Calculated properties

| Crystal | Symmetry | Case | Method | Remark | Result | experimental value |
|---|---|---|---|---|---|---|
| Hf$_2$ZrSe$_3$S$_3$ | - | 2D form | r²SCAN | doubtful: the cell and its end members may not have kept one structure | E$_{mix}$ (reference: Hf$_2$ZrSe$_6$ and Hf$_2$ZrS$_6$ sheets of the same type) -0.235 meV per atom | - |
| chalcopyrite CuGaSe$_2$ (110) surface | - | 17.7 Å film | GGA-PBEsol | - | theoretical min. direct gap 0.685 eV | bulk CuGaSe2 (chalcopyrite, I-42d): band gap = 1.65 eV |
| chalcopyrite LiInTe$_2$ (110) surface | #122 | 9.2 Å film | LDA | - | conduction band minimum below the vacuum level 4.2 eV | - |
| FeAsS (010) surface | #14 | 11.2 Å film | GGA-PBE | doubtful | conduction band minimum below the vacuum level 4.7 eV | - |
| A15 Mo$_3$Ga | #223 | - | GGA-PBEsol | - | lattice parameter along the a axis 4.915 Å | a = 4.943 Å (β-W type) |
| NbV | - | film with its surfaces parallel to the (100) planes, about 8 Å thick, with W for the outermost V | GGA-PBE | doubtful | near-Fermi-level density of states (DOS, window half-width ≈ 0.2 eV) 1.183 states/eV per atom | - |
| FeCoNi | I4mm | (100) surface, 3.7 Å film | BLYP | - | WF 3.7 eV | - |
| W$_4$Se$_5$Te$_3$ | #6 | - | HSE06 | doubtful: the step to a band edge, which was taken from another method's bands, may not hold here | theoretical widest gap in the density of states around E$_F$ 1.316 eV; theoretical occupied-unoccupied gap 1.316 eV | - |
| PdPtS$_2$ | #98 | - | revTPSS | - | formation energy from the elements -0.2 eV atom⁻¹ | - |
| GeSi$_2$N$_4$ | #11 | neutral Si interstitial (Si$_{i}$), 28-atom cell, from the pure elements | GGA-PBEsol | - | E$_f$ 3.5 eV | - |
| Cd2SeTe | Pmn21 | (100) surface, 8.9 Å film | GGA-PBEsol | - | conduction band minimum below the vacuum level 4.0 eV | - |
| InGaAl3As5 | Cm | - | GGA-PBEsol | - | compression modulus 68 GPa | - |